We ran PBE on MgLuIn3Zn3 [P-4m2, tetragonal] and found that its DOS within ~0.2 eV of E_F is 0.368 states/eV per atom.